DFT results

transition-state theory on r2SCAN+rVV10 predicts that the reaction Si-CH3 + H2 → Si-H + CH4 of one molecule with one Si-CH3 bond in porous organosilicate glass (SiCOH) with two methyl groups to three Si (modelled as Si27C18O45H54) (at one 1.84 Å bond picked as typical, with the attacked Si bonded to 3 O and 1 C, and the leaving C to 3 H and 1 Si at angles of 111°, 111° and 112° to the bond) (remark: not checked against measurements; the glass is a bond-switching model; other bonds change too; no tunnelling or back reaction) has a pre-exponential factor including the ZPE term at 25 °C (log10 of the value in s⁻¹) of 8.3, a log10(k/s⁻¹) at 400 °C, with the molecule already next to the bond of -13.8, a log10 of the reaction rate per bond in s⁻¹ at 400 °C, in equilibrium with the gas at 1 bar of -15.9, a pre-exponential factor including the ZPE term at 400 °C (log10 of the value in s⁻¹) of 8.4, a log10(k/s⁻¹) at 900 °C, with the molecule already next to the bond of -4.5 and a log10 of the reaction rate per bond in s⁻¹ at 900 °C, in equilibrium with the gas at 1 bar of -6.3.
transition-state theory on r2SCAN+rVV10 gives the reaction Si-H + HCl → Si-Cl + H2 of one molecule with one Si-H bond in amorphous hydrogenated silicon carbonitride (a-SiCN:H) containing 39 at.% hydrogen (Si36N22C28H54 model) (for one reaction site picked to give a low-energy transition state, where H bonded to 1 Si is displaced from Si bonded to 1 H, 2 N and 1 C, breaking a 1.5 Å bond) (remark: not checked against measurements; the glass is a bond-switching model; no tunnelling or back reaction) a pre-exponential factor including the ZPE term at 25 °C (log10 of the value in s⁻¹) of 13.8, a log10(k/s⁻¹) at 400 °C, with the molecule already next to the bond of 11.8, a log10 of the reaction rate per bond in s⁻¹ at 400 °C, in equilibrium with the gas at 1 bar of 1.5, a pre-exponential factor including the ZPE term at 400 °C (log10 of the value in s⁻¹) of 13.8, a log10(k/s⁻¹) at 900 °C, with the molecule already next to the bond of 12.7 and a log10 of the reaction rate per bond in s⁻¹ at 900 °C, in equilibrium with the gas at 1 bar of 3.6.
transition-state theory on r2SCAN+rVV10 predicts that the reaction Si-O + H2 → Si-H + H-O of one molecule with one Si-O bond in SiO2 with an amorphous structure (at a typical Si–O–Si linkage of 139°, breaking bond 1.62 Å, target Si bonded to 4 O, leaving O to 2 Si) (remark: not checked against measurements; a learned potential made the glass; the highest of 2 saddles; no tunnelling or back reaction) has a pre-exponential factor including the ZPE term at 25 °C (log10 of the value in s⁻¹) of 11.1, a log10(k/s⁻¹) at 400 °C, with the molecule already next to the bond of -9.6, a log10 of the reaction rate per bond in s⁻¹ at 400 °C, in equilibrium with the gas at 1 bar of -14.4, a pre-exponential factor including the ZPE term at 400 °C (log10 of the value in s⁻¹) of 11.2, a log10(k/s⁻¹) at 900 °C, with the molecule already next to the bond of -0.9 and a log10 of the reaction rate per bond in s⁻¹ at 900 °C, in equilibrium with the gas at 1 bar of -5.4.
transition-state theory on r2SCAN+rVV10 predicts that the reaction Si-C + H2 → Si-H + H-C of one molecule with one Si-C bond in amorphous SiOCN containing 11 atomic percent hydrogen (modeled as Si40O40N18C10H14) (at one 1.98 Å bond picked for a low transition state, with the attacked Si bonded to 2 O, 1 N and 1 C, and the leaving C to 2 H and 2 Si at angles of 97°, 109° and 140° to the bond) (remark: not checked against measurements; the glass is a bond-switching model; other bonds change too; no tunnelling or back reaction) has a pre-exponential factor including the ZPE term at 25 °C (log10 of the value in s⁻¹) of 11.1, a log10(k/s⁻¹) at 400 °C, with the molecule already next to the bond of -2.4, a log10 of the reaction rate per bond in s⁻¹ at 400 °C, in equilibrium with the gas at 1 bar of -6.4, a pre-exponential factor including the ZPE term at 400 °C (log10 of the value in s⁻¹) of 11.0, a log10(k/s⁻¹) at 900 °C, with the molecule already next to the bond of 3.1 and a log10 of the reaction rate per bond in s⁻¹ at 900 °C, in equilibrium with the gas at 1 bar of -0.8.